Mg6Pt5Ga (Immm, #71) by r²SCAN => mean Bader charge on magnesium atoms 1.60 e, mean Bader charge on platinum atoms -1.88 e, mean Bader charge on gallium atoms -0.22 e
LaBiOTe2 (P4/nmm, #129) by r2SCAN+rVV10 => mean Bader charge on lanthanum atoms 2.03 e, mean Bader charge on bismuth atoms 0.78 e, mean Bader charge on oxygen atoms -1.36 e, mean Bader charge on tellurium atoms -0.72 e
La2Ni4GeAs3 (P-4m2, #115) by r²SCAN => mean Bader charge on lanthanum atoms 1.55 e, mean Bader charge on nickel atoms -0.19 e, mean Bader charge on germanium atoms -0.18 e, mean Bader charge on arsenic atoms -0.71 e
iron distannide (I4/mcm, #140) by r²SCAN => mean Bader charge on iron atoms -0.04 e, mean Bader charge on tin atoms 0.02 e